According to one-shot HSE06 on r2SCAN+rVV10 orbitals and geometries, a free-standing (111) film of 6 cation layers cut from polar orthorhombic (Pca21) Hf0.5Zr0.5O2 (polar axis c, Hf and Zr in alternate planes, with 1 × (OH⁻ added on the positive face and H⁺ added on the negative face), doped with 1 La for Hf and 1 interstitial H per 45 Å² cell, dopants in the outermost cation layer at the polarization's negative face) (remark: the same calculation in r2SCAN+rVV10 missed its lab check) has a segregation energy E_seg relative to the centre of the film (negative if favourable) of -2.262 eV per La. According to r2SCAN+rVV10//rev-vdW-DF2, Al(N(CH₃)₂)2Br on an Al-terminated D0₂₃-ZrAl₃(110) slab (remark: the same calculation in rev-vdW-DF2 missed its lab check) has an E_ad (negative = bound) of -3.22 eV and a formation energy E_f with respect to solid aluminum and gaseous HBr, CH₄, NH₃ and H₂ of -0.58 eV. According to HISS, interstitial O near the interface of SiO2 on 4H-SiC(11-20) (0.6 Å into the amorphous SiO2 from interface 1, bonded to 2 Si at charge +2, bonded to 2 Si at charge -2) (remark: one site in one model; a metastable level in HSE06; the defect moves or rebonds away from this site; the same calculation in HSE06 missed its lab check) has a +2/+1 CTL referenced to the 4H-SiC VBM of 1.38 eV and a +1/0 CTL referenced to the 4H-SiC VBM of 1.19 eV. At the r2SCAN level, vanadium (V, which isn't a vacancy) on Zr's site in monoclinic ZrO2 (P21/c) (net spin 2 μB at charge -1 and 3 μB at charge -2) (remark: the host also self-traps holes; from an extrapolated curve; such barriers missed their lab check, and real ones can be far lower) shows a hole capture barrier from Marcus theory (initial charge state -2) of 2.36 eV. At the LAK on r2SCAN geometries level, an In atom (bonded to 6 O; 3.82 Å from the defect) at interstitial H (charge -1; as H on metal; nearest metals Zn at 1.6 Å, Zn at 1.9 Å, In at 2.0 Å, Zn at 2.2 Å and In at 3.4 Å) in amorphous mixed oxide of indium, gallium and zinc in the atomic proportions 5:1:6 (remark: such values missed their lab check, which had only other elements; a learned potential made the glass; usually not the lowest form at this charge) shows a C_Q(¹¹⁵In) of -114 MHz. According to r2SCAN+rVV10, the band of the O-H stretch of weakly hydrogen-bonded OH bonded to Si (the higher in wavenumber of 2 such; 2 modes per cell) at the reacting site before the step Ru(chd)(CO)3 → Ru(chd)(CO)2* + CO (chd = 1,3-cyclohexadiene) on SiO₂(101) (α-cristobalite, 4.9 single silanols/nm²) (in-plane cell area of 1.6 nm²) (remark: such values missed their lab check in r2SCAN+rVV10; rough for a hydrogen-bonded group) has a ν_anh (Morse estimate) of 3582 cm^-1. According to LAK ΔSCF on r2SCAN geometries, an O atom (neighbours Ga at 1.83 Å (which has 4 O), Ga at 1.88 Å (4 O), Zn at 2.03 Å (4 O)) in amorphous In-Ga-Zn oxide (In:Ga:Zn = 1:3:2) (defect-free, quenched sample 6) (remark: not checked against measurements; a learned potential made the glass) has an E_B(O 1s) − ⟨E_B(O 1s, defect-free film)⟩ of 0.17 eV. According to HSE06, interstitial Ag in monoclinic HfO2 (P21/c) (charge 0, spin 1/2, about C1 symmetry, nucleus: Hf with 7 O at 2.03 to 2.30 Å, 4.36 Å from the atom with the most spin) (remark: this charge is never the stable one) has a net unpaired spin inside the atomic Voronoi polyhedron of 0.015 electrons, a l = 0 projected spin population in the atom's PAW sphere of 0.001 electrons, an atomic p spin population ρ_p (PAW sphere) of 0.001 electrons and a N_d↑ − N_d↓ in the atom's PAW sphere of 0.015 electrons. According to r2SCAN, interstitial H near the interface of amorphous Al2O3 on bixbyite In2O3(001) (2.3 Å into the bixbyite In2O3 from interface 1, bonded to 1 O at charge +1, bonded to 2 In at charge -1, Fermi level at the VBM of bixbyite In2O3, against H2 molecules) (remark: one site in one model; its depth differs with its charge; not checked against measurements) has an E_form(q = -1) of 3.34 eV. At the PBEsol + non-self-consistent spin-orbit coupling on rescaled r2SCAN geometries level, a substrate-free layer, 2.27 nm thick, parallel to the (110) plane of ruthenium silicide RuSi (Pm-3m, No. 221) (number of atomic layers N = 11) shows a g(E_F), electronic density of states per atom at the Fermi level of 0.220 states/(eV atom). At the r2SCAN-D4//ωB97X-D3(BJ) level, the prereaction complex for the ligand exchange AlH(CH₃)Cl(g) + AlH₃(g) → AlH₂Cl(g) + AlH₂(CH₃)(g) (S = 0) (remark: not checked against measurements) shows a ΔH(298 K) relative to separated reactants of -145.3 kJ mol⁻¹. At the rev-vdW-DF2 level, the reaction Al(iPr-amd)I* → Al(iPr-amd)* + I* on Al-terminated Ni2Al3(10-11) (iPr-amd: N,N'-diisopropylacetamidinate) (remark: this method missed its lab check) shows a barrier height from the adsorbed reactant to the transition state of 0.49 eV.